Simulation summary

According to ωB97X-D3(BJ), gaseous CFCl2Br⁻ (doublet, anion of: bromodichlorofluoromethane) has a Hirshfeld spin density on each chlorine atom of 0.09 and a Hirshfeld spin population on the Br atom of 0.31.
At the ωB97X-D3(BJ) level, gaseous As(iPr)Cl2⁻ (doublet, anion of: dichloro(isopropyl)arsine) shows a Hirshfeld spin density on each chlorine atom of 0.07.
At the ωB97X-D3(BJ) level, gaseous In(CH2tBu)Cl2⁻ (doublet, anion of: dichloro(neopentyl)indium) shows a Hirshfeld spin density on each chlorine atom of 0.07.
According to ωB97X-D3(BJ), gaseous ReO2Cl3⁻ (doublet, anion of: trichlorodioxorhenium) has a Hirshfeld spin density on each chlorine atom of 0.05.
According to ωB97X-D3(BJ), gaseous TiH2Cl2⁺ (doublet, rearranged, cation of: dichlorodihydridotitanium) has a Hirshfeld spin density on each chlorine atom of -0.01.
At the ωB97X-D3(BJ) level, gaseous CHCl2I⁻ (doublet, in loosely held pieces, anion of: dichloroiodomethane) shows a Hirshfeld spin density on each chlorine atom of 0.15 and a Hirshfeld spin population on the I atom of 0.00.